the gas-phase dissociative ionization e⁻ + BH2(NHtBu) → BH(NHtBu)⁺ + H + 2 e⁻; CCSD(T)//ωB97X-D3(BJ) (remark: not checked against measurements); thermochemical onset at 0 K 10.72 eV
dissociation of an isolated BH3 molecule into BH2 and H⁻ upon capture of a free electron; B2GP-PLYP-D3(BJ)//ωB97X-D3(BJ) (remark: not checked against measurements); thermochemical onset at 0 K 3.90 eV
ion-pair production in the gas phase (e + GeCl(NH2)2 → Ge(NH2)2⁺ + Cl⁻ + e); ωB97M-V//ωB97X-D3(BJ) (remark: not checked against measurements); thermochemical onset at 0 K 7.07 eV
gas-phase electron-impact dissociative ionization e + GeCl2(NH2) → GeCl(NH2)⁺ + Cl + 2e; B2GP-PLYP-D3(BJ)//ωB97X-D3(BJ) (remark: not checked against measurements); thermochemical onset at 0 K 11.37 eV
gas-phase dissociative ionization e⁻ + Se(NMe2) → Se + NMe2⁺ + 2 e⁻; B2GP-PLYP-D3(BJ)//ωB97X-D3(BJ) (remark: not checked against measurements; a ground state's spin is unsure; the ion is taken intact, though it has a lower isomer); thermochemical onset at 0 K 11.30 eV
Br-loss channel forming ZrBr3⁻ in DEA to gaseous ZrBr4; ωB97M-V//ωB97X-D3(BJ) (remark: not checked against measurements; a ground state's spin is unsure); thermochemical onset at 0 K 2.51 eV
gas-phase electron-impact dissociative ionization e + CF3CHFCHF2 → CHF2CFCF3⁺ + H + 2e, parent molecule: 1,1,1,2,3,3-hexafluoropropane; r2SCAN-D4//ωB97X-D3(BJ); thermochemical onset at 0 K 13.83 eV
process RuF2(OH)(g) + e⁻ → RuF(OH)(g) + F⁺(g) + 2e⁻; ωB97M-V//ωB97X-D3(BJ) (remark: not checked against measurements); thermochemical onset at 0 K 20.95 eV